Computed values

PBEsol ΔSCF on r2SCAN+rVV10 geometries run on Ru(0001) surface with a 1/4 ML p(2×2) oxygen adlayer in hcp hollow sites, Cl atom (bonded to Nb, and to 2 Ru of the surface) of intact adsorbed NbCl5, adsorption density 0.99 nm⁻² (remark: not checked against measurements) finished: ΔEB(Cl 2p3/2) + Φ(adsorbate-free surface), relative to the average over 5 Cl bonded to Nb in gaseous NbCl5 = -1.67 eV
PBEsol ΔSCF on r2SCAN+rVV10 geometries run on bare Ge(100) p(2×2) surface with tilted dimers, Cl atom (bonded to Al, and to Ge of the surface) of intact adsorbed AlMe2Cl, adsorption density 0.78 nm⁻² (remark: not checked against measurements; at best metastable, as a reacted form is lower) finished: Cl 2p3/2 BE shift from gas-phase Al(CH3)2Cl Cl bonded to Al = -1.59 eV
PBEsol ΔSCF on r2SCAN+rVV10 geometries run on hydroxylated m-ZrO2(-111) at a bridging OH coverage of 4.5 nm⁻², Cl atom (bonded to Si; one of 3 alike) of intact adsorbed Si2Cl6, adsorption density 0.75 nm⁻² (remark: not checked against measurements; partly dissociated, with a bond stretched by over 18%; a bond of the surface opens) finished: ΔBE(Cl 2p3/2) vs. Cl bonded to Si in Si2Cl6(g) = -2.34 eV
r2SCAN ΔSCF on r2SCAN+rVV10 geometries run on α-cristobalite SiO2(101) with 4.9 single silanols per nm², Cl atom (bonded to Nb; Cl-Nb 2.26 Å) of intact adsorbed NbCl5, coverage 0.61 per nm² (remark: not checked against measurements) finished: EB(Cl 2p3/2) minus mean EB of the 5 Cl bonded to Nb in gaseous NbCl5 = -0.54 eV, ΔEIS(Cl 2p3/2) relative to Cl bonded to Nb in gaseous NbCl5, averaged over 5 such Cl atoms = 0.14 eV, core-hole screening (final-state) term of the Cl 2p3/2 shift relative to Cl bonded to Nb in gaseous NbCl5, a 5-atom average = -0.68 eV
r2SCAN ΔSCF on r2SCAN+rVV10 geometries run on aminated m-HfO2(001) (3.8 μ-NH2 nm⁻², 3.8 μ-OH nm⁻²), Cl atom (bonded to B; accepting an H bond from N; one of 2 alike) of intact adsorbed BCl3, adsorption density 0.95 nm⁻² (remark: not checked against measurements; the surface is metastable, as it has a lower form) finished: ΔBE(Cl 2p3/2) vs. Cl bonded to B in BCl3(g) = -3.38 eV, initial-state term of ΔEB(Cl 2p3/2) relative to Cl attached to B in BCl3 gas = -2.03 eV, final-state term of ΔBE(Cl 2p3/2) vs. gas-phase BCl3 (reference Cl bonded to B) = -1.35 eV
r2SCAN ΔSCF on r2SCAN+rVV10 geometries run on (2×2)-O_fcc/Ir(111) at θ_O = 0.25, Cl atom (bonded to Mo, and to Ir of the surface; Cl-Mo 2.64 Å, Cl-surface Ir 2.43 Å) of intact adsorbed MoOCl4, adsorption density 0.98 nm⁻² (remark: not checked against measurements; at best metastable, as a reacted form is lower) finished: Cl 2p3/2 BE shift (after adding the work function of the surface without adsorbates, reference: Cl attached to Mo in MoOCl4 vapor) = -2.27 eV, Cl 2p3/2 BE shift, initial-state part (adsorbate-free surface WF added, reference: Cl bonded to Mo in gas-phase MoOCl4) = 0.12 eV, electronic relaxation part of the work-function-corrected chlorine 2p3/2 XPS shift vs. Cl attached to Mo in MoOCl4 vapour (Φ of the adsorbate-free surface added) = -2.39 eV
r2SCAN ΔSCF on r2SCAN+rVV10 geometries run on clean In0.5Ga0.5As(110) surface, Cl atom (in Cl3Si; bonded to Si; one of 3 alike) of reacted SiCl4 (split into Cl3Si (on As) and Cl (on Ga)), adsorption density 0.69 nm⁻² (remark: not checked against measurements; the alloy is an ordered stand-in; other products may be lower) finished: ΔBE(Cl 2p3/2) vs. Cl bonded to Si in SiCl4(g) = -1.81 eV, initial-state term of ΔEB(Cl 2p3/2) relative to Cl attached to Si in SiCl4 gas = 0.21 eV, final-state term of ΔBE(Cl 2p3/2) vs. gas-phase SiCl4 (reference Cl bonded to Si) = -2.02 eV
r2SCAN ΔSCF on r2SCAN+rVV10 geometries run on bare TiN(100), Cl atom (bonded to W, and to Ti of the surface; Cl-W 2.56 Å, Cl-surface Ti 2.45 Å) of intact adsorbed WOCl4, coverage 0.86 per nm² (remark: not checked against measurements) finished: Cl 2p3/2 BE shift (after adding the work function of the surface without adsorbates, reference: Cl attached to W in WOCl4 vapor) = -4.49 eV, Cl 2p3/2 BE shift, initial-state part (adsorbate-free surface WF added, reference: Cl bonded to W in gas-phase WOCl4) = -2.50 eV, electronic relaxation part of the work-function-corrected chlorine 2p3/2 XPS shift vs. Cl attached to W in WOCl4 vapour (Φ of the adsorbate-free surface added) = -1.99 eV